| formula | symmetry | case | theory | density of states N(E) averaged over approximately E_F ± 0.2 eV [states/eV per atom] | E(ε) − E(0) [meV per atom] | uniaxial normal stress (compression negative) [GPa] |
|---|---|---|---|---|---|---|
| Hf2NbSe2Te4 | P3m1 | uniaxial strain ∥ [11-20]: +1.5%, transverse dimensions constant | r2SCAN+D3(BJ)-ATM | 0.367 | 1.645 | 1.335 |